Calculated properties

cubic lanthanum iron oxide in Pm-3m by GGA-PBEsol (remark: doubtful) -> E − E(P4/mbm) 5.180 meV atom⁻¹